Simulation summary

| Formula | Functional | Result |
|---|---|---|
| Pm-3n Nb3Pt(110) with an Im-3m Na(110) overlayer | r2SCAN+rVV10 | work of separation (WoS) 1.76 J/m²; minimum interfacial distance 2.93 Å; contact potential difference (CPD) -1.95 eV |
| F-43m ScPdSb(110) with a Fm-3m Ir2P(110) overlayer | r2SCAN+rVV10 | minimum interfacial distance 2.43 Å; interface dipole barrier 1.03 eV |